{"formula": "interface between bcc vanadium (110) and fcc copper (111)", "case": "listed from the bottom up, matched at 5:6 surface cells, strained by up to 1.9%, each crystal's close-packed rows turned from the last one's by 19°", "xc": "r2SCAN + Landauer transport", "remark": "this method missed its lab check; an idealized interface; may not be converged; its magnetic state is unsure", "spin-up areal resistance [fΩ m²]": 2.18, "RA_↓ [fΩ m²]": 2.11}